Crystal & Case & Method & Remark & Result \\
\hline
aqueous cleavage of the Si-C bond of Si(OH)3-C≡CH (a cluster model of a low-k film, as made or after a plasma) by F⁻ & 3 extra explicit H2O, [etchant] = 1 M, associative pathway & r2SCAN-D4/SMD//B3LYP-D4 & this method missed its lab check; B3LYP-D4 and ωB97M-V disagree, so the saddle may be misplaced & maximum Gibbs energy rise from the reactants or any minimum to a later transition state at 25 °C 47.1 kJ mol⁻¹; log10 of the pseudo-first-order Eyring rate constant per bond in s⁻¹ at 25 °C and 1 mol/L etchant 4.5 \\
reaction in water in which HF, acting with HCl, cleaves the Ge–Si bond of a GeH$_{2}$(SiH$_{3}$)-SiH$_{3}$ cluster used to model SiGe & 3 further explicit waters, etchant at 1 mol/L, its parts already together, an alternative to the lowest path found, dissociative path & ωB97M-V/SMD//B3LYP-D4 & this method missed its lab check; rough, as a constrained structure stands in for a saddle; ωB97M-V's barriers for Ge and SiGe are far above those from measured etch rates & maximum Gibbs energy rise from the reactants or any minimum to a later transition state at 25 °C 173.4 kJ mol⁻¹ \\
aqueous cleavage of the Si-Br bond of Si(SiH3)3-Br (a cluster model of silicon after a halogen's etch) by HO2⁻ (keeping its O-O bond) & 1 M etchant, 3 more waters treated explicitly, associative channel, distinct from the lowest-lying path found & PBE0-D3(BJ)/SMD//B3LYP-D4 & this method missed its lab check; rough, as a constrained structure stands in for a saddle & maximum Gibbs energy rise from the reactants or any minimum to a later transition state at 25 °C 36.1 kJ mol⁻¹ \\
the aqueous cleavage of the Si-O bond of SiF3-OAs(OH)2 (a cluster model of arsenic-doped oxide) by H3PO4 & 3 further explicit waters, etchant at 1 mol/L, an alternative to the lowest path found, associative path & PBE0-D3(BJ)/SMD//B3LYP-D4 & this method missed its lab check & maximum Gibbs energy rise from the reactants or any minimum to a later transition state at 25 °C 58.6 kJ mol⁻¹ \\
aqueous-phase Si–N bond scission by F⁻/NH$_{4}$⁺ in the SiN_x model cluster SiF$_{3}$-N(SiH$_{3}$)$_{2}$ & 3 extra explicit H2O, [preassociated etchant] = 1 M, associative mechanism & ωB97M-V/SMD//B3LYP-D4 & this method missed its lab check; ωB97M-V's Si-N barriers are far below those from measured etch rates & maximum Gibbs energy rise from the reactants or any minimum to a later transition state at 25 °C 39.4 kJ mol⁻¹; log10 of the Eyring rate constant per bond (s⁻¹) at 25 °C and 1 M preassociated etchant 5.9 \\
breaking of the Si-N bond in a cluster model of SiCN, Si(CH$_{3}$)(OH)$_{2}$-NHSiH$_{3}$, on reaction with H$_{3}$PO$_{4}$ in the aqueous phase & 3 extra explicit H2O, [etchant] = 1 M, associative pathway & ωB97M-V/SMD//B3LYP-D4 & this method missed its lab check; ωB97M-V's Si-N barriers are far below those from measured etch rates & maximum Gibbs energy rise from the reactants or any minimum to a later transition state at 25 °C 43.7 kJ mol⁻¹; log10 of the pseudo-first-order Eyring rate constant per bond in s⁻¹ at 25 °C and 1 mol/L etchant 5.1; Eyring log(k$_{2}$/M⁻¹ s⁻¹) per bond at 25 °C and infinite dilution 5.1 \\
the aqueous cleavage of the Si-H bond of SiHF2-H by HF2⁻ & 3 further explicit waters, etchant at 1 mol/L, associative path & DLPNO-CCSD(T)/CBS//B3LYP-D4 plus ωB97M-V/SMD solvation & this method missed its lab check & maximum Gibbs energy rise from the reactants or any minimum to a later transition state at 25 °C 47.4 kJ mol⁻¹; log10 of the pseudo-first-order Eyring rate constant per bond in s⁻¹ at 25 °C and 1 mol/L etchant 4.5 \\
aqueous Si–Ge oxidation reaction between H$_{2}$O$_{2}$ and the SiH(OH)$_{2}$–GeH$_{3}$ molecular cluster model of SiGe & 3 additional explicit waters, etchant concentration 1 mol L⁻¹, via a stepwise oxidation mechanism, not the lowest route located & PBE0-D3(BJ)/SMD//B3LYP-D4 & this method missed its lab check; ωB97M-V's barriers for Ge and SiGe are far above those from measured etch rates & maximum Gibbs energy rise from the reactants or any minimum to a later transition state at 25 °C 98.4 kJ mol⁻¹ \\
Ge-Si bond oxidation in an aqueous medium with HO$_{2}$⁻ as the oxidant (SiGe represented by a GeH(SiH$_{3}$)$_{2}$-SiH$_{3}$ cluster) & 3 additional explicit waters, etchant concentration 1 mol L⁻¹, via a stepwise oxidation mechanism, not the lowest route located & PBE0-D3(BJ)/SMD//B3LYP-D4 & this method missed its lab check; ωB97M-V's barriers for Ge and SiGe are far above those from measured etch rates & maximum Gibbs energy rise from the reactants or any minimum to a later transition state at 25 °C 39.9 kJ mol⁻¹ \\
the aqueous cleavage of the Si-H bond of SiH(SiH3)2-H (a cluster model of silicon) by OH⁻ & 3 further explicit waters, etchant at 1 mol/L, associative path & PBE0-D3(BJ)/SMD//B3LYP-D4 & this method missed its lab check & maximum Gibbs energy rise from the reactants or any minimum to a later transition state at 25 °C 66.0 kJ mol⁻¹; log10 of the pseudo-first-order Eyring rate constant per bond in s⁻¹ at 25 °C and 1 mol/L etchant 1.2 \\
aqueous cleavage of the In-O bond of In(OH)2(H2O)-OGa(OH)2(H2O) (a cluster model of an oxide of In, Ga, Zn or Sn, such as IGZO or ITO) by H2O2 (keeping its O-O bond) & plus 3 explicit H2O, etchant conc. 1 M, route beginning with attachment of the incoming group to the metal & ωB97M-V/C-PCM//B3LYP-D4 & this method missed its lab check; the metal has fewer neighbors than in many solids, so may react far more easily than its film; the metal may hold too few waters; ωB97M-V's barriers on metals are below measured ones; forms with a further bridge, which can be much lower, were left out & maximum Gibbs energy rise from the reactants or any minimum to a later transition state at 25 °C 58.3 kJ mol⁻¹; log10 of the pseudo-first-order Eyring rate constant per bond in s⁻¹ at 25 °C and 1 mol/L etchant 2.6 \\
H$_{3}$PO$_{4}$-assisted hydrolysis of the Si–N bond in the silicon nitride cluster model Si(OH)$_{3}$-N(SiH$_{3}$)$_{2}$ in aqueous solution & 3 extra explicit H2O, [etchant] = 1 M, associative pathway & ωB97M-V/SMD//B3LYP-D4 & this method missed its lab check; ωB97M-V's Si-N barriers are far below those from measured etch rates & maximum Gibbs energy rise from the reactants or any minimum to a later transition state at 25 °C 76.6 kJ mol⁻¹; log10 of the pseudo-first-order Eyring rate constant per bond in s⁻¹ at 25 °C and 1 mol/L etchant -0.6; Eyring log(k$_{2}$/M⁻¹ s⁻¹) per bond at 25 °C and infinite dilution -0.6 \\
aqueous cleavage of the Si-Si bond of Si(OH)-Si under the dimer of a nine-atom cage cut from Si(100) and capped with H (a cluster model of silicon) by F⁻ & 3 extra explicit H2O, [etchant] = 1 M, associative pathway & ωB97M-V/C-PCM//B3LYP-D4 & this method missed its lab check & maximum Gibbs energy rise from the reactants or any minimum to a later transition state at 25 °C 41.8 kJ mol⁻¹; log10 of the pseudo-first-order Eyring rate constant per bond in s⁻¹ at 25 °C and 1 mol/L etchant 5.5 \\
aqueous cleavage of the Si-O bond of Si(CH3)3-OSi(OH)3 (a cluster model of a silylated oxide or low-k film) by acid hydrolysis with H3O⁺ & reactants plus 3 explicit H2O, etchant conc. 1 M, direct non-adduct route & LC-ωPBE-D3(BJ)/SMD//B3LYP-D4 & this method missed its lab check; probably too high, as the hydronium must stay beside the bond & maximum Gibbs energy rise from the reactants or any minimum to a later transition state at 25 °C 99.1 kJ mol⁻¹; log10 of the pseudo-first-order Eyring rate constant per bond in s⁻¹ at 25 °C and 1 mol/L etchant -4.6 \\
Si nitride Si-N scission by NH$_{3}$ (Si(OH)$_{3}$-N(SiH$_{3}$)$_{2}$ cluster, aqueous phase) & 3 extra explicit H2O, [etchant] = 1 M, associative pathway & ωB97M-V/C-PCM//B3LYP-D4 & this method missed its lab check; ωB97M-V's Si-N barriers are far below those from measured etch rates & maximum Gibbs energy rise from the reactants or any minimum to a later transition state at 25 °C 113.8 kJ mol⁻¹; log10 of the pseudo-first-order Eyring rate constant per bond in s⁻¹ at 25 °C and 1 mol/L etchant -7.1 \\
aqueous-phase hydrolysis of the Si-N linkage by H$_{3}$O⁺ in the Si(NH$_{2}$)$_{3}$-N(CH$_{3}$)$_{2}$ cluster representing SiCN & 3 extra explicit H2O, [etchant] = 1 M, associative pathway & LC-ωPBE-D3(BJ)/SMD//B3LYP-D4 & this method missed its lab check; probably overstates the barrier, as another protonated group would leave first; ωB97M-V's Si-N barriers are far below those from measured etch rates & maximum Gibbs energy rise from the reactants or any minimum to a later transition state at 25 °C 39.3 kJ mol⁻¹; log10 of the pseudo-first-order Eyring rate constant per bond in s⁻¹ at 25 °C and 1 mol/L etchant 5.9 \\